Computed values

According to G0W0@ωB97X-D3(BJ)//ωB97X-D3(BJ), gaseous CuF(hfac) (name: fluoro(hexafluoroacetylacetonato)copper) (remark: not checked against measurements) has a binding energy of occupied level 37, counted from the highest, with levels of like energy grouped of 22.8 eV, a binding energy of occupied level 38, counted from the highest, with levels of like energy grouped of 24.5 eV, a binding energy of occupied level 39, counted from the highest, with levels of like energy grouped of 25.4 eV, a binding energy of occupied level 40, counted from the highest, with levels of like energy grouped of 26.5 eV, a binding energy of occupied level 41, counted from the highest, with levels of like energy grouped of 33.8 eV and a binding energy of occupied level 42, counted from the highest, with levels of like energy grouped of 34.5 eV.